r2SCAN+rVV10 predicts that a freestanding HfO2 membrane with (-111) faces and 5 cation layers, derived from the monoclinic P21/c polymorph (with 1 H2O taken up on each face per 44 Å² cell) (remark: not checked against measurements) has an energy relative to the bulk monoclinic (P21/c) phase and free H2O at 0 K of 237.3 meV per cation.
LDA on r2SCAN+rVV10 geometries gives a free-standing (100) film of 6 cation layers cut from non-polar orthorhombic (Pbcn) Hf0.5Zr0.5O2 (indexed on a 4.9 × 5.7 × 5.2 Å cell, Hf and Zr in alternate planes, with 1 H2O taken up on each face per 30 Å² cell) (remark: not checked against measurements) an energy relative to the bulk monoclinic (P21/c) phase and free H2O at 0 K of 458.9 meV per cation and an energy of the crystal that it was cut from relative to the bulk monoclinic (P21/c) phase of 194.4 meV per cation.